Q: What does hybrid DFT (HSE06) give for the (001) facet of monoclinic Ba2Se2SnTe2 in P21/m (outermost layer Ba, subsurface Te, from the bulk band edges)?
A: The electron affinity (EA) is 2.45 eV.